Computed values

## Ti4MoAl3 (space group P4/mmm), Hg substituting for Al (site 2 of 3), 1 in 12
DFT-LDA results
mean density of states in a window of roughly ±0.4 eV centred on E_F: 0.863 states/eV per atom

## tetragonal Zr3RuZn2 (space group P4/mmm, #123)
LDA (VWN) results
mean density of states in a window of roughly ±0.4 eV centred on E_F: 0.573 states/eV per atom

## tetragonal ZrTiN2 (space group P4mm, #99)
DFT (PBEsol) results
mean density of states in a window of roughly ±0.4 eV centred on E_F: 0.396 states/eV per atom

## cubic YbNi4Cd (space group F-43m, #216)
HSE06 hybrid DFT results
mean density of states in a window of roughly ±0.4 eV centred on E_F: 0.527 states/eV per atom
near-E_F spin polarization: -58.61 %
maximum local spin moment: 0.537 Bohr magnetons

## tetragonal Ca2InGaN2 (space group P4mm, #99), Ga(N)^× (next to 1 Ga), 24-atom cell
DFT (PBEsol) results
mean density of states in a window of roughly ±0.4 eV centred on E_F: 0.229 states/eV per atom

## tetragonal ThSiSe (space group I4/mmm, #139), In(Si), 1 in 10
HSE12 results
remark: doubtful
mean density of states in a window of roughly ±0.4 eV centred on E_F: 0.163 states/eV per atom

## tetragonal ScZrBi (space group I4/mmm, #139), V(Bi)^×, 30-atom cell
DFT-LDA results
mean density of states in a window of roughly ±0.4 eV centred on E_F: 0.979 states/eV per atom

## tetragonal MgLa12Al3 (space group P4/mmm, #123), V(La)^× (site 4 of 5), 32-atom cell
DFT (PBEsol) results
mean density of states in a window of roughly ±0.4 eV centred on E_F: 1.239 states/eV per atom

## monoclinic Y2OsNiSi2Ge2 (space group Pm, #6)
r2SCAN+rVV10 results
mean density of states in a window of roughly ±0.4 eV centred on E_F: 0.455 states/eV per atom

## monoclinic YHf2Ni9 (space group C2/m, #12), Hf(Ni)^× (site 3 of 3), 36-atom cell
DFT (PBEsol) results
mean density of states in a window of roughly ±0.4 eV centred on E_F: 0.833 states/eV per atom

## orthorhombic Mo5RuAgAl (space group Pmm2, #25), Sn(Al), 1 in 4
optPBE-vdW results
mean density of states in a window of roughly ±0.4 eV centred on E_F: 0.656 states/eV per atom

## rhombohedral V3Cr2Al2 (space group R-3m, #166), v(Cr)^×, 28-atom cell
r2SCAN meta-GGA results
remark: doubtful
mean density of states in a window of roughly ±0.4 eV centred on E_F: 0.616 states/eV per atom
near-E_F spin polarization: 11.96 %
total magnetic moment per cell: 2.168 Bohr magnetons
maximum local spin moment: 2.351 Bohr magnetons

## 3R-NbSe2 (space group R3m)
DFT-LDA results
mean density of states in a window of roughly ±0.4 eV centred on E_F: 0.733 states/eV per atom

## monoclinic TiMo3S6Se2 (space group Pm, #6)
TM results
mean density of states in a window of roughly ±0.4 eV centred on E_F: 0.325 states/eV per atom

## tetragonal WNi6Ga (space group P4/mmm, #123), V(Ga)^×, 32-atom cell
HSEsol results
mean density of states in a window of roughly ±0.4 eV centred on E_F: 0.400 states/eV per atom

## TiNiSnS3, As(Sn) in a sheet, 1 in 6
r2SCAN meta-GGA results
mean density of states in a window of roughly ±0.4 eV centred on E_F: 0.340 states/eV per atom

## hexagonal Y7Rh3 (space group P6_3mc, #186)
rMS-RPBEl results
mean density of states in a window of roughly ±0.4 eV centred on E_F: 1.062 states/eV per atom

## tetragonal Rh4NiIn5 (space group P4/mmm, #123), Al(In) (site 1 of 3), 1 in 20
DFT (PBEsol) results
mean density of states in a window of roughly ±0.4 eV centred on E_F: 0.454 states/eV per atom

## tetragonal TiWPt2Si4 (space group P4/mmm, #123), vanadium-for-titanium substitution, 1 in 4
HSE06 hybrid DFT results
mean density of states in a window of roughly ±0.4 eV centred on E_F: 0.328 states/eV per atom
near-E_F spin polarization: -2.00 %
total magnetic moment per cell: 2.804 Bohr magnetons
maximum local spin moment: 2.162 Bohr magnetons

## tetragonal Mg6GaSn (space group P4/mmm, #123)
r2SCAN meta-GGA results
mean density of states in a window of roughly ±0.4 eV centred on E_F: 0.350 states/eV per atom

## orthorhombic La3InGe (space group Fmmm, #69), Zn(In), 1 in 6
DFT (PBEsol) results
mean density of states in a window of roughly ±0.4 eV centred on E_F: 0.874 states/eV per atom

## orthorhombic YPt5Pd2 (space group Pbam, #55), Ni(Pd), 1 in 8
HSE06 hybrid DFT results
mean density of states in a window of roughly ±0.4 eV centred on E_F: 0.571 states/eV per atom
near-E_F spin polarization: -6.33 %
total magnetic moment per cell: 2.516 Bohr magnetons
maximum local spin moment: 1.511 Bohr magnetons

## Ti2Zr2MoC5 (space group R3m), neutral C vacancy (site 5 of 5), 40-atom cell
r2SCAN+D3(BJ) results
remark: doubtful: the average over energy may be far from the value at the Fermi level itself, and can even change the other way
mean density of states in a window of roughly ±0.4 eV centred on E_F: 0.234 states/eV per atom

## trigonal Hf3TiSe8 (space group P-3m1, #164), V(Hf)^× (site 2 of 2), 36-atom cell
rVV10 results
mean density of states in a window of roughly ±0.4 eV centred on E_F: 0.410 states/eV per atom